r2SCAN+rVV10//rev-vdW-DF2 predicts that the reaction SiH2Cl* → SiH2* + Cl* on Si-terminated CoSi2(111) (remark: the same calculation in rev-vdW-DF2 missed its lab check) has an activation energy (E<sub>a</sub>) relative to the adsorbed reactant state of 0.18 eV.
optB88-vdW on rev-vdW-DF2 geometries predicts that an ordered monolayer of the thiol C4H10S (R-SH → RS* + ½ H2, R = butyl) on bare Ru(0001) substrate (packing density 3.97 molecules/nm², 1 per supercell) (remark: not checked against measurements) has a reaction energy per molecule relative to the uncoated surface and gas-phase molecules (negative = favorable) of -2.46 eV.
transition-state theory on optB88-vdW//r2SCAN+rVV10 predicts that the reaction [C2H5O]* + MoCl5 → Cl* + [C2H5O]MoCl4* at a full inhibitor layer of ethanol (bound by EtOH → C2H5O* + ½ H2; 4.7 per nm²) on clean copper (111) surface (lateral cell area 1.48 nm², under 10 Pa of gas) (remark: not checked against measurements; no saddle was found; the products lie above the transition state; with estimated vibrations) has a log10 of the site-normalised forward rate (s⁻¹) at 400 °C, reverse step neglected of 4.1.
HSE06 on r2SCAN geometries gives the 32 In atoms in a-InGaZnO (In:Ga:Zn = 4:2:3) (sample 1, generated by quenching, no defect introduced) (remark: such values missed their lab check, which had only other elements; a learned potential made the glass) an absolute indium-115 quadrupolar coupling C_Q averaged over all indium atoms of 205 MHz, a mean absolute value of C_Q (e²qQ/h) for ¹¹⁵In in the 14 InO5 polyhedra of 207 MHz and a mean absolute value of C_Q (e²qQ/h) for ¹¹⁵In in the 17 InO6 polyhedra of 192 MHz.
HSE06 at r2SCAN's lattice gives Al on Hf's site in monoclinic HfO2 [P21/c] (charge -1, C1 symmetry, atom: the defect's Al, with 6 O as neighbours) a largest wavenumber from the one-atom partial Hessian (rest of the lattice frozen) of 400 cm^-1.
HSE gives a B substitutional on O in monoclinic zirconia [P2<sub>1</sub>/c] (4e Wyckoff site, 3 Zr + 1 O neighbours, mean distance 2.21 Å, chemical potentials set to the elemental phases) (remark: not checked against measurements) an E<sub>f</sub>(q = +3, E<sub>F</sub> = E<sub>VBM</sub>) of -3.28 eV, an E<sub>f</sub>(q = +1, E<sub>F</sub> = E<sub>VBM</sub>) of 4.12 eV, an E<sub>f</sub>(q = -1, E<sub>F</sub> = E<sub>VBM</sub>) of 13.12 eV and an E<sub>f</sub>(q = -3, E<sub>F</sub> = E<sub>VBM</sub>) of 22.56 eV.
RPBE on rev-vdW-DF2 geometries gives one Li atom on free-standing monolayer 1H-TaS2 with one Ta vacancy (remark: not checked against measurements; a trap on the path costs more to leave) a penetration barrier through the sheet from the landing site of 0.29 eV.
r2SCAN+rVV10 predicts that Sr/1T-SnS<sub>2</sub> monolayer with one upper-face S monovacancy (one Sr atom, no substrate) (relaxed adsorption geometry, approach from above) has an atoms-in-molecules (AIM) charge on Sr of 1.53 e, a Hirshfeld spin population of Sr, N↑ − N↓ of 0.00 μ_B, a total spin moment M<sub>tot</sub> of 0 μ_B, a d<sub>min</sub>(Sr–S) of 2.82 angstrom and a d<sub>min</sub>(Sr–Sn) of 3.12 angstrom.
r2SCAN-D4/SMD//B3LYP-D4 predicts that Ge-Si bond oxidation in an aqueous medium with HO<sub>2</sub>⁻ as the oxidant (SiGe represented by a Ge(GeH<sub>3</sub>)(SiH<sub>3</sub>)(OH)-SiH<sub>3</sub> cluster) (explicit solvation by 3 extra waters, 1 molar etchant, oxidation in more than one elementary step) (remark: this method missed its lab check) has a Gibbs free energy of the product complex relative to the separated reactants at 25 °C of -442.9 kJ/mol.
r²SCAN gives antipolar orthorhombic (Pbca) Hf0.5Zr0.5O2 with V on 12.5% of the cation sites and N on 6.25% of the anion sites (stress-free, one quasi-random Hf14Zr14V4O60N4 cell) (remark: not checked against measurements) a shortest edge length of the pseudo-cubic unit cell of 4.985 angstrom, an intermediate pseudocubic lattice parameter of 5.060 angstrom and a longest pseudocubic axis of 5.210 angstrom.
optB88-vdW//rev-vdW-DF2 gives AlH(N(CH<sub>3</sub>)<sub>3</sub>)(ads) → AlH(ads) + N(CH<sub>3</sub>)<sub>3</sub>(ads) on NiAl(110) (Al/Ni-terminated) (remark: this method puts whole depositions too far uphill) an energy of reaction with all species adsorbed separately of 0.04 eV.
transition-state theory on r2SCAN+rVV10 gives the reaction Br* + H* → HBr(g) (recombinative desorption) at two neighbouring atoms of a step's edge (Si-Br and Si-H) on otherwise hydrogen-terminated 4H-SiC(000-1) surface with steps one bilayer high (2.62 nm² surface cell) (remark: this method missed its lab check on barriers; a spin crossing wasn't calculated; the products lie above the transition state; the saddle may be that of another motion) a log₁₀ of the first-order rate constant for barrier crossing at 1100 °C, in s⁻¹ of 1.0, a log₁₀ of the first-order rate constant for barrier crossing at 1350 °C, in s⁻¹ of 3.2 and a log₁₀ of the first-order rate constant for barrier crossing at 1600 °C, in s⁻¹ of 4.8.
r2SCAN+rVV10 predicts that the reaction Mg(C5H5)2(g) + NH2* → NH(MgC5H5)* + C5H6(g) (exchange with a surface group; the two bonds swap partners) at a surface Ga atom on In<sub>0.25</sub>Ga<sub>0.75</sub>N(0001) surface with spectator H adatoms away from the reaction site (three-quarters of the surface atoms H-terminated, an adjacent Ga among them, A = 1.11 nm² per cell) (remark: one random arrangement of the alloy) has a d(Mg-N) of the new bond, product of 2.01 angstrom.
detailed balance with unit sticking on r2SCAN+rVV10//rev-vdW-DF2 predicts that Si2H6 adsorbed on Si-terminated ZrSi2(021) (axes c < a < b) (remark: the same calculation in rev-vdW-DF2 missed its lab check on binding energies; a pose with a barely broken bond is lower; some starts fell apart, so it may be short-lived) has a log₁₀ of the desorption rate coefficient in s⁻¹ at 200 °C of 11.0, a log₁₀ of the desorption rate coefficient in s⁻¹ at 300 °C of 11.9 and a log₁₀ of the desorption rate coefficient in s⁻¹ at 400 °C of 12.5.
HSE06 on r2SCAN geometries gives an O atom (bonded to 1 In, 1 Ga and 1 Zn; 3.54 Å from the defect) at an O vacancy holding one H (charge -1; as H on metal; the missing O was bonded to 2 In and 2 Zn; nearest metals Zn at 2.1 Å, In at 2.2 Å, In at 2.3 Å, Zn at 2.3 Å and Ga at 3.4 Å) in a-InGaZnO<sub>4</sub> at a low density of 5.24 g/cm³ (remark: such values missed their lab check; a learned potential made the glass; it may ionize in a larger cell; metals trap two of the electrons, and in HSE06 such forms are almost never as stable as charge +1) a nuclear quadrupole coupling constant C_Q of ¹⁷O of 5.80 MHz.
transition-state theory on rev-vdW-DF2//r2SCAN+rVV10 predicts that the reaction O-[C2H6ClSi]* + MoO2Cl2 → O-MoOCl2(O[C2H6ClSi])* at a full inhibitor layer of dichlorodimethylsilane (bound by SiMe2Cl2 + H* → SiC2H6Cl* + HCl; 2.8 per nm²), less one molecule per cell, on a-SiO<sub>2</sub> slab with 4.1 surface OH per nm² (lateral cell area 1.45 nm², under 10 Pa of gas) (remark: not checked against measurements; an unconfirmed saddle; one patch of a glass that a learned potential made; the slab has a lower form; with estimated vibrations) has a log10[k(400 °C)/s⁻¹] for the adsorbed precursor state reacting of -1.2.
PBEsol on HSE06 geometries predicts that a Mg substitutional on Al in α-alumina (charge +1, spin 1, about C1 symmetry, nucleus: O with 3 Al at 1.84 to 1.92 Å and 1 Mg at 1.96 Å, 4.25 Å from the atom with the most spin) has an isotropic ¹⁷O HFCC of -3.52 MHz, an A<sub>dip</sub>(¹⁷O) (A∥ = A<sub>iso</sub> + 2A_dip) of -8.55 MHz and a site spin magnetisation (Voronoi-cell integration) of 0.105 electrons.
B2GP-PLYP-D3(BJ)//ωB97X-D3(BJ) gives e + PdO(OH) → O + Pd(OH)+ + 2e (dissociative ionization, gas phase) (remark: not checked against measurements) a thermochemical reaction threshold ΔE(0 K) of 11.71 eV.
RPBE on rescaled r2SCAN geometries gives Ir [Fm-3m] (remark: not checked against measurements) a bulk ballistic G/A along [1-10] (T = 300 K) of 1.99 ×10¹⁵ S/m².
r2SCAN+rVV10 gives the reaction Si-O + H2O → Si-OH + H-O of one molecule with one Si-O bond in organosilicate glass (SiCOH) with 25% of its bridges as Si-CH<sub>2</sub>-Si (Si<sub>32</sub>C<sub>16</sub>O<sub>48</sub>H<sub>32</sub> model) (avg. over 3 typical bond sites) (remark: this method missed its lab check on reaction energies; the glass is a bond-switching model) a net reaction energy E<sub>rxn</sub> (reference: molecule in vacuum and empty glass matrix, negative values favorable) of 0.73 eV.
optB88-vdW//rev-vdW-DF2 gives the reaction AlH3(N(CH3)3)* → AlH3* + N(CH3)3* on Al-terminated θ-CuAl2(001) precovered with 2.2 acac per nm² (1.83 nm² cell, acac: acetylacetonate) (remark: the same calculation in rev-vdW-DF2 missed its lab check on clean surfaces' barriers; the layer has a lower arrangement that the search missed; the surface itself rearranges; the layer rearranges into a higher form than its reference, and a lower one may exist; only an estimate, as no saddle converged) an E<sub>TS</sub> relative to the gas-phase reactant of -0.48 eV.
rev-vdW-DF2 gives H<sub>2</sub>O on Si-terminated tetragonal MoSi<sub>2</sub>(112) a change in zero-point energy upon adsorption of 0.08 eV, a net Bader charge of the adsorbate of -0.01 e, a change in work function due to adsorption of one adsorbate per 1.24 nm² of -0.59 eV and a highest-frequency harmonic mode of the adsorbate of 3624 cm^-1.
PBE0-D3(BJ) on r2SCAN+rVV10 geometries gives the reaction Si-O + HCl → Si-Cl + H-O of one molecule with one Si-O bond in low-k organosilicate glass (SiCOH) with a 1:3 CH3:Si ratio (Si<sub>30</sub>C<sub>10</sub>O<sub>55</sub>H<sub>30</sub> supercell) (for one representative 1.63 Å Si–O bond, attacked Si coordinated by 3 O and 1 C, leaving O by 2 Si, Si–O–Si angle 144°) (remark: not checked against measurements; the glass is a bond-switching model) a relative energy ΔE of the reactant complex (free gas + empty glass = 0) of 0.31 eV.
r2SCAN+rVV10 predicts that the reaction Si3H8(g) → Si2H5* + SiH3* (dissociative adsorption) at two bonded surface atoms (bare Si and bare Si) on H-terminated Si(110) except at the reaction site (1.25 nm² surface cell) has a Si-Si distance at the transition state (a bond that the reaction forms, shorter of two) of 2.53 Å, a Si-Si distance at the transition state (a bond that the reaction forms, longer of two) of 2.56 Å, a TS bond length of the Si–Si bond that is cleaved of 2.48 angstrom and a ν<sub>i</sub>(TS), lower bound of 190 cm^-1.
LAK + Boltzmann transport gives NiSi<sub>2</sub>(111) (CaF2 structure type, Si termination) + 1 adsorbed Ru atom per surface unit of the calculation (cleaved so that the top layer lies 0.78 Å above the next layer, (Ni), surface cell of 151 Å²) (remark: the same calculation in r2SCAN missed its lab check on pure metals) a degree of diffuse electron scattering, 1 - p (0 when purely specular) of 0.577, a dρ/d(1/t) per surface in the thick-film limit of 18.07 μΩ cm nm, a non-specular (diffuse) scattering cross section per defect of 10.0 Å² and a Δ(ρt) relative to the clean surface, per defect per nm² of 3.14 μΩ cm nm.
r2SCAN with semicore states predicts that a Zn atom (bonded to 4 O at 1.91 to 2.16 Å) in In-Zn-O in the amorphous phase (In:Zn at. ratio 1:2) (sample 1, generated by quenching, no defect introduced) (remark: such values missed their lab check; a learned potential made the glass) has a C_Q(⁶⁷Zn) of -18.1 MHz.
PBE0-D3(BJ)//ωB97X-D3(BJ) gives the gas-phase ligand exchange BCl3 + SiH2Cl2 → BHCl2 + SiHCl3 (remark: not checked against measurements) a singlet TS enthalpy relative to isolated reactants (T = 298 K) of 77.7 kJ/mol.
optB88-vdW//r2SCAN+rVV10 gives MoCl5 adsorbed on a full inhibitor layer of benzenethiol (bound by PhSH → C6H5* + S* + ½ H2; 2.0 per nm²), less one molecule per cell, on clean molybdenum (110) surface (1.54 nm² supercell) (remark: not checked against measurements) a molecular E<sub>ads</sub>, negative for exothermic adsorption of -6.17 eV.
GGA-PBEsol gives Ir_2 on single-layer MoTe<sub>2</sub> (unreacted with the surface) (remark: the same calculation in r2SCAN+rVV10 missed its lab check; rests on an intact structure that is metastable against reacting with the surface) an energy of the heaped or upright form less the flat-lying form of 0.68 eV.
r2SCAN+rVV10 predicts that wurtzite GaN with 16.7% Gd on the cation sublattice (single-domain (0001) epitaxial film, -2% biaxial strain, alloy modeled by one Ga<sub>40</sub>Gd<sub>8</sub>N<sub>48</sub> SQS) (remark: this method missed its lab check) has a d<sub>33</sub>,f along the film normal of 2.38 pm/V.
PBEsol on r2SCAN geometries predicts that an extra Al atom in amorphous Na2Si2O5 (charge +3, Fermi level at mid-gap, mean over cells' lowest sites) (remark: not checked against measurements; a learned potential made the glass) has an insertion energy relative to bulk Al of -3.14 eV and an E<sub>sol</sub> vs. isolated Al atom of -6.94 eV.
HSE06 on r2SCAN geometries gives an O atom (bonded to 3 In and 1 Zn at 2.00 to 2.53 Å) in a-InGaZnO (In:Ga:Zn = 3:1:1) (sample 4, generated by quenching, no defect introduced) (remark: such values missed their lab check; a learned potential made the glass) a nuclear quadrupole coupling constant C_Q of ¹⁷O of -2.22 MHz.